Simulation summary

| Compound | Symmetry | Method | Remark | net magnetization [Bohr magnetons per atom] |
|---|---|---|---|---|
| CuHgSeCl | Pbam | r²SCAN+rVV10 | - | 0.00 |
| Ni2Sr2GeP | Pnma | r²SCAN+rVV10 | the magnetic order is undecided | 0.09 |
| CaHI (calcium hydride iodide) | P4/nmm | r2SCAN | - | 0.00 |
| Cl2O7 (perchloric anhydride) | C2/c | r²SCAN+D4 | - | 0.00 |
| Al2PdRh | Fm-3m | r2SCAN | - | 0.00 |
| Sn2LiNaS5 | C222_1 | r2SCAN | - | 0.00 |
| NdCsO2 | P6_3/mmc | PBE | 4f moments left out | 0.00 |
| Cr2FeMnO8 | Pmma | r²SCAN+U | the magnetic order is undecided | 0.00 |
| Mn3SrO4 | Pm-3n | r²SCAN+U | - | 0.00 |
| Hf4Zn3O9F4 | R3 | HSE06 | - | 0.00 |
| TiDyO3Cl | C2/m | r2SCAN | 4f moments left out | 0.00 |
| Mg(ClO4)2 (magnesium perchlorate) | P2_1/c | r²SCAN+rVV10 | - | 0.00 |
| molybdite (molybdic oxide) | - | r2SCAN | - | 0.00 |
| NiO(OH) (nickel(III) oxyhydroxide) | C2/c | r²SCAN+U | - | 0.25 |
| K2SiO3 (potassium metasilicate) | Cmcm | HSE06 | - | 0.00 |
| Mn3CoC | Pm-3m | r2SCAN | - | 2.24 |